We ran r2SCAN+rVV10 on Y substituting for Ga at the 180° domain wall on (11-20) in wurtzite GaN (armchair-oriented inversion boundary, net defect charge 0 e, 114 Å² of interface per defect) and found that its shortest bond length of Y at its most favourable position at the domain wall is 2.15 angstrom, its Bader charge of Y at its most stable site at the domain wall is 2.00 e, its shortest bond length of Y in the energetically favoured domain is 2.18 angstrom and its Bader charge on Y in the energetically favoured domain is 2.00 e.